Simulation summary

* Ag2TeCl6 in R-3, sheet, 1 layer: r²SCAN+D3(BJ) (remark: doubtful) me* 1.05 mₑ
* Mg5CdSSe5 in No. 157: PBEsol me* 0.18 mₑ
* SnPtSe4 in C2/m, sheet, 3 layers: r²SCAN+rVV10 me* 0.42 mₑ
* MoSSe in No. 160, atomically thin sheet, 2 monolayers: HISS me* 0.41 mₑ
* GaBSi4P2 in I-4: mBEEF (remark: doubtful) me* 0.33 mₑ
* LuH2Br in No. 166: r²SCAN+D3(BJ) me* 0.61 mₑ
* Mg2HgZn2Se5 in No. 160: HSE03 me* 0.13 mₑ
* GaAl4As2Sb3 in No. 119: PBEsol (remark: doubtful) me* 0.18 mₑ
* Tl2GeF6 in No. 225: WC me* 0.57 mₑ
* Cd4AsSe2I in No. 121: PBEsol me* 0.04 mₑ
* Mo5S3Se7 in No. 8, atomically thin sheet, 1L: LDA me* 0.50 mₑ
* CsTl2H3F6 in No. 12: WC me* 1.01 mₑ
* ZrOTe in No. 129, atomically thin sheet, 1L: HISS+SOC me* 1.09 mₑ
* YScSe2O6F2 in No. 6: r2SCAN me* 2.25 mₑ
* MgVO3 in No. 63: HSE12s me* 2.05 mₑ
* BeAg2SnS4 in No. 82: PBEsol me* 0.16 mₑ